ZnWN2 [P63mc, No. 186] (temperature: 300) was studied in DFT-r2SCAN, where its τ_4ph⁻¹/τ_tot⁻¹ for heat-carrying modes (r2SCAN-BTE, T = 300 K) equals 11.1 % and its MFP below which phonons contribute 50% of κ_lat at 300 K (r²SCAN, BTE) equals 43.3 nm.